Calculated properties

Compound; Case; Theory; Remark; Result
gas-phase reaction Ti(NMe2)3 → Ti(NMe2)2 + NMe2; -; a collision-limit estimate on ωB97M-V//PBE0-D3(BJ); not checked against measurements; "maximum possible log10 k∞ at 200 °C, k∞ in s⁻¹ -18.4; maximum possible log10 k∞ at 300 °C, k∞ in s⁻¹ -11.7; maximum possible log10 k∞ at 400 °C, k∞ in s⁻¹ -7.1"
hydroxylated monoclinic HfO2(-111), with 2.3 terminal OH and 2.3 bridging OH per nm²; "band of the bend of OH bonded to two Hf (the highest in wavenumber of 3 such; one mode per cell) at the reacting site after the step OH* + EtSH → SEt* + H2O, 1.3 nm² cell"; DFT-PBEsol; "not checked against measurements; the product may have lower forms"; IR band intensity per simulation cell (electric field along the surface normal) 0.6 km/mol
ceria (CeO2); Ba(Ce) defect, optimal growth conditions for doping, Ba at -4.87 eV and Ce at -8.97 eV on a chemical-potential scale where the pure elements are 0; r²SCAN with HSE06 band edges; not checked against measurements; "energy of formation for net charge +2 with the electron chemical potential at the VBM 1.69 eV; energy of formation for net charge 0 with the electron chemical potential at the VBM 3.55 eV; energy of formation for net charge -1 with the electron chemical potential at the VBM 5.03 eV; energy of formation for net charge -2 with the electron chemical potential at the VBM 5.75 eV; defect formation energy at mid-gap 2.12 eV"
polar orthorhombic (space group No. 29) HfO2 with La on 6.25% of cation sites, compensating V_O on 1.56% and uncompensated V_O on 1.56% of O sites; fully relaxed, single Hf30La2O62 SQS; DFT (r2SCAN); not checked against measurements; "cell length a 5.274 angstrom; lattice constant b 5.050 angstrom; c 5.099 angstrom"